First-principles data

## PdGeS [Cc, no. 9]
r2SCAN+rVV10 results
net magnetization: 0.00 μB per atom

## Mn2PO3N [Cm, no. 8]
r2SCAN+rVV10 results
maximum magnetic moment on an individual atom: 3.93 Bohr magnetons
μ_0M_s: 0.00 T
energy of the lowest non-ferromagnetic order relative to the ferromagnetic state: -103 meV per magnetic atom

## SrNbS2 [R-3m]
r2SCAN meta-GGA results
atomic volume: 22.1 Å^3/atom

## kotoite-type Ni3(BO3)2
r2SCAN meta-GGA results
mass density: 4.90 g/cm3
energy above the convex hull of competing phases: -8 meV per atom
crystal binding energy relative to isolated atoms: 5.76 eV atom⁻¹

## α-quartz BeF2 [P3121, no. 152]
r2SCAN meta-GGA results
bulk modulus B_0: 24 GPa
measured: BeF2 (amorphous): bulk modulus 19 GPa (adiabatic)

## CeSmAl2O6 [Pmc21, no. 26]
DFT (PBE) results
remark: 4f moments left out
maximum magnetic moment on an individual atom: 0.93 Bohr magnetons
μ_0M_s: 0.11 T
energy of the lowest non-ferromagnetic order relative to the ferromagnetic state: 0.0 meV per magnetic atom

## vaterite CaCO3 (Ama2 model)
r2SCAN meta-GGA results
net magnetization: 0.00 μB per atom

## CsMoCl3 [C2/c, no. 15]
r2SCAN+U+rVV10 results
calculated lowest direct bandgap: 2.87 eV

## AlHfTaO6 [P42nm]
DFT (PBE) results
formation energy from the elements: -3.05 eV atom⁻¹

## Cu3Mn4ThO12 [Im-3]
PBEsol+DMFT at 600 K results
share of the density of states projected onto magnetic ions at the poorer gap edge in dynamical mean-field theory (0 if there is no gap or a wide band sets it): 0.0 %
site-averaged persistent magnetic moment μ_Mn in DMFT: 2.8 Bohr magnetons

## Ba6Co5NbO17 [R3m]
r2SCAN+U results
formation energy from the elements: -2.25 eV atom⁻¹

## K2GdAlTe4 [I-42m, no. 121]
r2SCAN meta-GGA results
formation energy from the elements: -1.20 eV atom⁻¹

## LiLuTe2 [P-3m1, no. 164]
HSE06 hybrid DFT results
calculated lowest direct bandgap: 2.74 eV

## K2CoO3 [C2/m, no. 12]
HSE06 hybrid DFT results
net magnetization: 0.00 μB per atom

## UNiAs [P63/mmc, no. 194]
r2SCAN meta-GGA results
energy released on reaction with ice: 3.05 eV per molecule

## LaNiAsN [P4/nmm]
r2SCAN meta-GGA results
remark: the magnetic order is undecided
net magnetization: 0.12 μB per atom

## Sr2BiI [R-3m, no. 166]
DFT (PBE) results
formation energy from the elements: -1.24 eV atom⁻¹

## Cs5CuSb2 [R-3m, no. 166]
r2SCAN meta-GGA results
calculated lowest direct bandgap: 1.56 eV

## LiRhGe [P4/nmm, no. 129]
r2SCAN meta-GGA results
formation energy from the elements: -0.60 eV atom⁻¹

## AsCl2F [P21/m, no. 11]
r2SCAN+D4 results
mass density: 2.60 g/cm3
energy above the convex hull of competing phases: 32 meV per atom

## TaNiOs2 [P4/mmm, no. 123]
r2SCAN meta-GGA results
atomic volume: 14.0 Å^3/atom

## Zr3Os3Si2B [P-62m, no. 189]
r2SCAN meta-GGA results
atomic volume: 15.0 Å^3/atom

## Zn2TeS [Pmc21, no. 26]
r2SCAN+rVV10 results
net magnetization: 0.00 μB per atom

## K2WTcO6 [Fm-3m, no. 225]
r2SCAN meta-GGA results
atomic volume: 12.1 Å^3/atom